DFT results

Within GW (G0W0 from LDA), Al2AsSb (space group P-4m2) is found to have a calculated electronic band gap of 1.1 eV.
Within AM05, TiB (space group Pnma) (+0.8% biaxial strain in the (001) plane) is found to have a near-Fermi-level density of states (DOS, window half-width ≈ 0.2 eV) of 0.502 states/eV per atom.
Pb2ZrTiO6 (space group I4mm) was studied in PBE, where its calculated electronic band gap equals 2.2 eV.
Mg4SnO5 (space group R-3m, #166) was studied in MACE-MPA-0 (machine-learned potential), where its shear modulus (VRH average) equals 55.47 GPa, its Young's modulus (Voigt–Reuss–Hill average) equals 146.6 GPa, its C11 equals 249.0 GPa, its C12 equals 87.31 GPa, its C13 equals 66.82 GPa and its C33 equals 294.8 GPa.
Ga5AlN6 (space group R3, #146) (+1.6% axial strain in the [0001] direction) was studied in PBE, where its direction-averaged hole mass m_h (harmonic mean) equals 0.464 m0, its strain energy equals 2.981 meV/atom and its σ_uniaxial (tensile > 0) equals 5.272 GPa.
CdMgS2 (space group R3m, #160) (ε_biax = +0.5% in the (0001) plane) was studied in HSE06@PBE, where its calculated E_g^dir equals 2.751 eV.
CoNiAsI (space group P3m1) was studied in PBEsol, where its near-Fermi-level density of states (DOS, window half-width ≈ 0.2 eV) equals 0.866 states/eV per atom and its Fermi velocity averaged over the Fermi surface equals 3.130 10⁵ m/s.
Within r2SCAN, Ta4BC (space group I422, #97) is found to have a near-Fermi-level density of states (DOS, window half-width ≈ 0.2 eV) of 0.443 states/eV per atom.
TaOSe (space group Cmmm, #65) was studied in LDA, where its calculated electronic band gap equals 0.0 eV.
CoAg3 (space group Cmmm) was studied in PET-OMat-S (machine-learned potential), where its formation energy per atom equals 0.3 eV/atom.
Within PBEsol, K2SnGeCl6 (space group P4/mmm, #123) (at 8 gigapascals) is found to have a relative volume variation of -17.77 %.
Within rigid-ion Morse (force field), Ba2ZrTiO6 (space group Amm2, #38) is found to have a V/N of 14 Å3/atom.
Within rev-vdW-DF2, GeBi2Sb2Te7 (space group P3m1, #156) (ε_biax = -0.8% in the (0001) plane) is found to have a lattice parameter along the a axis of 4.312 Å, a length of lattice vector c of 24.03 Å, a crystallographic density D_x of 6.984 g/cm3, an average distance from each atom to its closest neighbor of 3.047 Å, a min. Te–1NN distance of 3.002 Å and a maximum first-shell bond length around tellurium of 3.266 Å.
Within MACE-MPA-0 (machine-learned potential), TiNiAl2 (space group I4/mmm, #139) (+1.5% axial strain in the [001] direction) (remark: without LO-TO splitting) is found to have a maximum zone-center phonon frequency (no LO-TO splitting) of 333 1/cm.
Within PBE+D4, InNa3Se2 (space group Pmmm, #47) is found to have a calculated electronic band gap of 0.0 eV.
A freestanding sheet of As2Se3 (diarsenic triselenide) was studied in rSCAN, where its VBM depth below vacuum equals 5.4 eV.